First-principles data

Task: estimate the r²SCAN result for a Zn atom (bonded to 4 O; 3.74 Å from the defect) at interstitial H (charge -1; as H on metal; nearest metals Ga at 1.6 Å, Ga at 2.5 Å, Ga at 2.9 Å, Ga at 3.0 Å and Ga at 3.2 Å) in amorphous ternary oxide containing gallium and zinc in a mole ratio of 2 to 1 (remark: not checked against measurements; a learned potential made the glass; usually not the lowest form at this charge; without the cell's charged background, about 0.2 eV higher per unit of positive charge; with the core hole its sign may differ).
Answer: initial-state Zn 1s binding-energy shift (relative to its element's mean in the defect-free film) 0.07 eV and initial-state Zn 1s binding-energy shift (relative to the same atom without the defect) -0.25 eV

Q: What does r²SCAN give for a Zn atom (neighbours O at 1.97, 2.01, 2.02 and 2.02 Å; nearest metal Zn at 2.93 Å; 2.94 Å from the defect) at interstitial H (charge +1; as a hydroxyl; nearest metals Zn at 2.3 Å, Zn at 2.4 Å, Zn at 2.5 Å, Zn at 2.5 Å and Zn at 2.8 Å) in amorphous ternary oxide containing indium and zinc in a mole ratio of 1 to 5 (remark: not checked against measurements; a learned potential made the glass; without the cell's charged background, about 0.2 eV higher per unit of positive charge; with the core hole its sign may differ)?
A: The initial-state Zn 1s binding-energy shift (relative to its element's mean in the defect-free film) is 0.10 eV and the initial-state Zn 1s binding-energy shift (relative to the same atom without the defect) is 0.27 eV.

Q: What does r²SCAN give for a Zn atom (bonded to 4 O; to 5 O without the defect; 3.26 Å from the defect) at interstitial H (charge +1; as a hydroxyl; nearest metals Ga at 2.3 Å, Ga at 2.4 Å, Zn at 2.5 Å, Zn at 2.6 Å and Ga at 3.1 Å) in amorphous In-Ga-Zn-O (In:Ga:Zn = 1:4:1) (remark: not checked against measurements; a learned potential made the glass; without the cell's charged background, about 0.2 eV higher per unit of positive charge; with the core hole its sign may differ)?
A: The initial-state Zn 1s binding-energy shift (relative to its element's mean in the defect-free film) is 0.33 eV and the initial-state Zn 1s binding-energy shift (relative to the same atom without the defect) is 0.31 eV.

Task: estimate the r²SCAN result for a Zn atom (neighbours O at 1.95, 1.96 and 2.03 Å; H at 1.60 Å; nearest metal Zn at 2.69 Å; 1.6 Å from the defect) at interstitial H (charge -1; as H on metal; nearest metals Zn at 1.6 Å, In at 1.8 Å, Zn at 2.4 Å, Zn at 2.9 Å and Zn at 3.1 Å) in amorphous ternary oxide containing indium and zinc in a mole ratio of 1 to 2 (remark: not checked against measurements; a learned potential made the glass; usually not the lowest form at this charge; without the cell's charged background, about 0.2 eV higher per unit of positive charge; with the core hole its sign may differ).
Answer: initial-state Zn 1s binding-energy shift (relative to its element's mean in the defect-free film) 0.47 eV and initial-state Zn 1s binding-energy shift (relative to the same atom without the defect) -0.28 eV

Q: What does r²SCAN give for a Zn atom (bonded to 4 O; 2.91 Å from the defect) at interstitial H (charge -1; as a hydroxyl; nearest metals In at 2.7 Å, In at 2.8 Å, Zn at 2.9 Å, In at 3.2 Å and In at 3.3 Å) in amorphous In-Ga-Zn-O (In:Ga:Zn = 10:1:1) (remark: not checked against measurements; a learned potential made the glass; it may ionize in a larger cell; metals trap two of the electrons, and in HSE06 such forms are almost never as stable as charge +1; without the cell's charged background, about 0.2 eV higher per unit of positive charge; with the core hole its sign may differ)?
A: The initial-state Zn 1s binding-energy shift (relative to its element's mean in the defect-free film) is -0.07 eV and the initial-state Zn 1s binding-energy shift (relative to the same atom without the defect) is -0.07 eV.

Q: What does r²SCAN give for a Zn atom (bonded to 5 O; 3.40 Å from the defect) at interstitial H (charge -1; as a hydroxyl; nearest metals Zn at 2.5 Å, Zn at 2.6 Å, Zn at 2.7 Å, Zn at 2.8 Å and Zn at 2.9 Å) in amorphous ternary oxide containing gallium and zinc in a mole ratio of 1 to 5 (remark: not checked against measurements; a learned potential made the glass; metals trap two of the electrons, and in HSE06 such forms are almost never as stable as charge +1; includes a lasting rearrangement of the glass; without the cell's charged background, about 0.2 eV higher per unit of positive charge; with the core hole its sign may differ)?
A: The initial-state Zn 1s binding-energy shift (relative to its element's mean in the defect-free film) is 0.12 eV and the initial-state Zn 1s binding-energy shift (relative to the same atom without the defect) is 0.07 eV.

Task: estimate the r²SCAN result for a Zn atom (bonded to 4 O; to 5 O without the defect; 2.39 Å from the defect) at an O vacancy (charge 0; the missing O was bonded to 3 In and 2 Zn; nearest metals In at 1.5 Å, In at 2.3 Å, In at 2.4 Å, Zn at 2.4 Å and Zn at 2.5 Å) in amorphous In-Ga-Zn-O (In:Ga:Zn = 4:1:1) (remark: not checked against measurements; a learned potential made the glass; with the core hole its sign may differ).
Answer: initial-state Zn 1s binding-energy shift (relative to its element's mean in the defect-free film) 0.20 eV and initial-state Zn 1s binding-energy shift (relative to the same atom without the defect) 0.45 eV

Task: estimate the r²SCAN result for a Zn atom (bonded to 4 O; 2.56 Å from the defect) at interstitial H (charge -1; as a hydroxyl; nearest metals Zn at 2.4 Å, Zn at 2.6 Å, Zn at 2.6 Å, Zn at 2.6 Å and Zn at 2.7 Å) in amorphous ternary oxide containing gallium and zinc in a mole ratio of 1 to 2 (remark: not checked against measurements; a learned potential made the glass; metals trap two of the electrons, and in HSE06 such forms are almost never as stable as charge +1; includes a lasting rearrangement of the glass; without the cell's charged background, about 0.2 eV higher per unit of positive charge; with the core hole its sign may differ).
Answer: initial-state Zn 1s binding-energy shift (relative to its element's mean in the defect-free film) 0.32 eV and initial-state Zn 1s binding-energy shift (relative to the same atom without the defect) -0.23 eV

Q: What does r²SCAN give for a Zn atom (bonded to 4 O; 2.49 Å from the defect) at an O vacancy holding two H (charge 0; as one H on metal and a hydroxyl; the missing O was bonded to 2 In and 1 Ga; nearest metals Ga at 1.9 Å, In at 2.3 Å, In at 2.5 Å, Zn at 3.2 Å and Zn at 3.8 Å) in amorphous In-Ga-Zn-O (In:Ga:Zn = 5:1:6) (remark: not checked against measurements; a learned potential made the glass; it may ionize in a larger cell; with the core hole its sign may differ)?
A: The initial-state Zn 1s binding-energy shift (relative to its element's mean in the defect-free film) is -0.04 eV and the initial-state Zn 1s binding-energy shift (relative to the same atom without the defect) is 0.21 eV.

Task: estimate the r²SCAN result for a Zn atom (bonded to 4 O; to 6 O without the defect; 2.69 Å from the defect) at an O vacancy (charge 0; the missing O was bonded to 3 Ga and 1 Zn; nearest metals Ga at 1.6 Å, Ga at 1.8 Å, Ga at 2.1 Å, Zn at 2.7 Å and Ga at 3.5 Å) in amorphous ternary oxide containing gallium and zinc in a mole ratio of 5 to 1 (remark: not checked against measurements; a learned potential made the glass; with the core hole its sign may differ).
Answer: initial-state Zn 1s binding-energy shift (relative to its element's mean in the defect-free film) 0.19 eV and initial-state Zn 1s binding-energy shift (relative to the same atom without the defect) 0.11 eV

Q: What does r²SCAN give for a Zn atom (bonded to 4 O; to 5 O without the defect; 2.66 Å from the defect) at interstitial H (charge +1; as a hydroxyl; nearest metals Zn at 2.4 Å, Zn at 2.5 Å, Zn at 2.7 Å, In at 2.8 Å and Zn at 3.0 Å) in amorphous ternary oxide containing indium and zinc in a mole ratio of 1 to 3 (remark: not checked against measurements; a learned potential made the glass; without the cell's charged background, about 0.2 eV higher per unit of positive charge; with the core hole its sign may differ)?
A: The initial-state Zn 1s binding-energy shift (relative to its element's mean in the defect-free film) is 0.60 eV and the initial-state Zn 1s binding-energy shift (relative to the same atom without the defect) is 0.25 eV.

Task: estimate the r²SCAN result for a Zn atom (bonded to 4 O; 3.61 Å from the defect) at an O vacancy holding one H (charge +1; as H on metal; the missing O was bonded to 2 In and 2 Zn; nearest metals Zn at 2.0 Å, In at 2.3 Å, In at 2.3 Å, Zn at 3.0 Å and Zn at 3.1 Å) in amorphous In-Ga-Zn-O (In:Ga:Zn = 2:1:3) (remark: not checked against measurements; a learned potential made the glass; without the cell's charged background, about 0.2 eV higher per unit of positive charge; with the core hole its sign may differ).
Answer: initial-state Zn 1s binding-energy shift (relative to its element's mean in the defect-free film) 0.12 eV and initial-state Zn 1s binding-energy shift (relative to the same atom without the defect) 0.20 eV

Q: What does r²SCAN give for a Zn atom (bonded to 4 O; 2.91 Å from the defect) at an O vacancy holding one H (charge -1; as H on metal; the missing O was bonded to 2 In and 1 Ga; nearest metals In at 1.6 Å, Ga at 2.4 Å, In at 2.4 Å, Ga at 2.8 Å and Zn at 3.1 Å) in amorphous In-Ga-Zn oxide (In:Ga:Zn = 2:3:1) (remark: not checked against measurements; a learned potential made the glass; metals trap two of the electrons, and in HSE06 such forms are almost never as stable as charge +1; without the cell's charged background, about 0.2 eV higher per unit of positive charge; with the core hole its sign may differ)?
A: The initial-state Zn 1s binding-energy shift (relative to its element's mean in the defect-free film) is -0.48 eV and the initial-state Zn 1s binding-energy shift (relative to the same atom without the defect) is -0.08 eV.

Task: estimate the r²SCAN result for a Zn atom (neighbours O at 1.94, 2.04 and 2.06 Å; H at 1.62 Å; nearest metal In at 3.02 Å; 1.62 Å from the defect) at an O vacancy holding one H (charge -1; as H on metal; the missing O was bonded to 1 In, 1 Ga and 2 Zn; nearest metals Ga at 2.0 Å, Zn at 2.1 Å, Zn at 2.1 Å, In at 2.5 Å and Ga at 3.3 Å) in amorphous In-Ga-Zn-O (In:Ga:Zn = 3:1:2) (remark: not checked against measurements; a learned potential made the glass; it may ionize in a larger cell; metals trap two of the electrons, and in HSE06 such forms are almost never as stable as charge +1; without the cell's charged background, about 0.2 eV higher per unit of positive charge; with the core hole its sign may differ).
Answer: initial-state Zn 1s binding-energy shift (relative to its element's mean in the defect-free film) 0.53 eV and initial-state Zn 1s binding-energy shift (relative to the same atom without the defect) 0.49 eV

Task: estimate the r²SCAN result for a Zn atom (bonded to 5 O; to 4 O without the defect; 3.97 Å from the defect) at an O vacancy with one H 2.4 Å away (charge -1; as H on metal; the missing O was bonded to 3 Ga; the metals nearest to the vacant site are Ga at 1.4 Å, Zn at 2.0 Å, Ga at 2.3 Å, Zn at 3.0 Å and Ga at 3.2 Å) in amorphous In-Ga-Zn-O (In:Ga:Zn = 1:2:1) (remark: not checked against measurements; a learned potential made the glass; metals trap two of the electrons, and in HSE06 such forms are almost never as stable as charge +1; without the cell's charged background, about 0.2 eV higher per unit of positive charge; with the core hole its sign may differ).
Answer: initial-state Zn 1s binding-energy shift (relative to its element's mean in the defect-free film) -0.58 eV and initial-state Zn 1s binding-energy shift (relative to the same atom without the defect) -0.68 eV

Task: estimate the r²SCAN result for a Zn atom (with a share of the trapped electrons; neighbours O at 1.97, 2.03 and 2.09 Å; nearest metal Ga at 2.43 Å; 1.87 Å from the defect) at an O vacancy with one H 2.8 Å away (charge -1; as H on metal; the missing O was bonded to 2 Ga and 1 Zn; the metals nearest to the vacant site are Ga at 1.5 Å, Zn at 1.9 Å, Ga at 2.1 Å, Zn at 3.3 Å and Ga at 3.4 Å) in amorphous Ga-Zn oxide (Ga:Zn = 1:1) (remark: not checked against measurements; a learned potential made the glass; metals trap two of the electrons; without the cell's charged background, about 0.2 eV higher per unit of positive charge; with the core hole its sign may differ).
Answer: initial-state Zn 1s binding-energy shift (relative to its element's mean in the defect-free film) 0.53 eV and initial-state Zn 1s binding-energy shift (relative to the same atom without the defect) 0.44 eV

Task: estimate the r²SCAN result for a Zn atom (neighbours O at 1.93, 1.96, 2.08 and 2.14 Å; nearest metal In at 3.08 Å; 1.91 Å from the defect) at an O vacancy (charge +2; the missing O was bonded to 1 In, 1 Ga and 2 Zn; nearest metals Zn at 1.9 Å, Ga at 2.2 Å, In at 2.6 Å, Zn at 2.7 Å and Zn at 3.0 Å) in amorphous InGaZnO4 of low density (4.75 g/cm³) (remark: not checked against measurements; a learned potential made the glass; includes a lasting rearrangement of the glass; without the cell's charged background, about 0.2 eV higher per unit of positive charge; with the core hole its sign may differ).
Answer: initial-state Zn 1s binding-energy shift (relative to its element's mean in the defect-free film) 0.17 eV and initial-state Zn 1s binding-energy shift (relative to the same atom without the defect) 0.59 eV

Task: estimate the r²SCAN result for a Zn atom (bonded to 4 O; 2.28 Å from the defect) at interstitial H (charge -1; as a hydroxyl; nearest metals Zn at 2.3 Å, Zn at 2.3 Å, Zn at 2.6 Å, Zn at 2.7 Å and In at 2.8 Å) in amorphous In-Ga-Zn-O (In:Ga:Zn = 1:3:6) (remark: not checked against measurements; a learned potential made the glass; metals trap two of the electrons, and in HSE06 such forms are almost never as stable as charge +1; without the cell's charged background, about 0.2 eV higher per unit of positive charge; with the core hole its sign may differ).
Answer: initial-state Zn 1s binding-energy shift (relative to its element's mean in the defect-free film) 0.17 eV and initial-state Zn 1s binding-energy shift (relative to the same atom without the defect) 0.14 eV

Task: estimate the r²SCAN result for a Zn atom (bonded to 4 O; 3.74 Å from the defect) at interstitial H (charge -1; as a hydroxyl; nearest metals Zn at 2.3 Å, Zn at 2.7 Å, Zn at 2.7 Å, Ga at 2.8 Å and In at 2.8 Å) in amorphous In-Ga-Zn-O (In:Ga:Zn = 1:1:4) (remark: not checked against measurements; a learned potential made the glass; metals trap two of the electrons, and in HSE06 such forms are almost never as stable as charge +1; includes a lasting rearrangement of the glass; without the cell's charged background, about 0.2 eV higher per unit of positive charge; with the core hole its sign may differ).
Answer: initial-state Zn 1s binding-energy shift (relative to its element's mean in the defect-free film) 0.18 eV and initial-state Zn 1s binding-energy shift (relative to the same atom without the defect) 0.27 eV

Q: What does r²SCAN give for a Zn atom (bonded to 5 O; to 4 O without the defect; 3.79 Å from the defect) at an O vacancy (charge 0; the missing O was bonded to 1 Ga and 3 Zn; nearest metals Zn at 1.2 Å, Ga at 1.9 Å, Zn at 2.3 Å, Zn at 2.6 Å and Zn at 3.6 Å) in amorphous In-Ga-Zn oxide (In:Ga:Zn = 2:1:2) (remark: not checked against measurements; a learned potential made the glass; with the core hole its sign may differ)?
A: The initial-state Zn 1s binding-energy shift (relative to its element's mean in the defect-free film) is -0.06 eV and the initial-state Zn 1s binding-energy shift (relative to the same atom without the defect) is -0.02 eV.

Q: What does r²SCAN give for a Zn atom (bonded to 6 O; 3.74 Å from the defect) at an O vacancy with one H 2.3 Å away (charge -1; as H on metal; the missing O was bonded to 1 In and 3 Zn; the metals nearest to the vacant site are In at 1.9 Å, Zn at 2.0 Å, Zn at 2.2 Å, Zn at 2.2 Å and In at 3.0 Å) in amorphous ternary oxide containing indium and zinc in a mole ratio of 1 to 1 (remark: not checked against measurements; a learned potential made the glass; it may ionize in a larger cell; metals trap two of the electrons, and in HSE06 such forms are almost never as stable as charge +1; without the cell's charged background, about 0.2 eV higher per unit of positive charge; with the core hole its sign may differ)?
A: The initial-state Zn 1s binding-energy shift (relative to its element's mean in the defect-free film) is -0.42 eV and the initial-state Zn 1s binding-energy shift (relative to the same atom without the defect) is 0.07 eV.

Task: estimate the r²SCAN result for a Zn atom (bonded to 4 O; 2.02 Å from the defect) at an O vacancy (charge +2; the missing O was bonded to 2 In and 2 Zn; nearest metals Zn at 1.8 Å, Zn at 2.0 Å, In at 2.4 Å, In at 2.4 Å and Ga at 3.1 Å) in amorphous In-Ga-Zn-O (In:Ga:Zn = 5:1:3) (remark: not checked against measurements; a learned potential made the glass; includes a lasting rearrangement of the glass; without the cell's charged background, about 0.2 eV higher per unit of positive charge; with the core hole its sign may differ).
Answer: initial-state Zn 1s binding-energy shift (relative to its element's mean in the defect-free film) 0.31 eV and initial-state Zn 1s binding-energy shift (relative to the same atom without the defect) 0.10 eV